Computed values

| Compound | Symmetry | Case | Theory | Remark | Result |
|---|---|---|---|---|---|
| Ni2Al3 | No. 164 | one Cl atom captured by the Ni monovacancy, Cl neighboring 4 Al, incl. Ni vacancy formation, μ_Cl from Cl2(g), μ_Ni from pure Ni | r²SCAN | not checked against measurements | energy of solution ΔE_sol (ZPE not included) 2.64 eV; heat of solution with zero-point correction 2.66 eV |
| an extra Ag atom in organosilicate glass (SiCOH) with one methyl group to three Si | - | charge +1, Fermi level at mid-gap, mean over cells' lowest sites | r²SCAN | not checked against measurements; the glass is a bond-switching model | heat of solution relative to bulk Ag 1.98 eV; E_sol vs. isolated Ag atom -0.89 eV |